DFT results

Q: What does r2SCAN meta-GGA give for NaCaLaH6 in P3, no. 143 (remark: without LO-TO splitting)?
A: The maximum zone-center phonon frequency (no LO-TO splitting) is 1150 cm⁻¹.

Q: What does DFT (PBEsol) give for ordered Ga0.5Al0.5P in R3m, no. 160?
A: The cell volume per atom is 20 A^3/atom.

Task: estimate the HSEsol result for chalcopyrite copper gallium diselenide in I-42d, no. 122.
Answer: calculated band gap 1.4 eV
Experiment gives it a band gap of 1.67 eV (chalcopyrite, direct).

Task: estimate the r2SCAN meta-GGA result for Mg2AgInSe4 in I-42m (-0.75% biaxial strain in the (100) plane).
Answer: static relative permittivity 8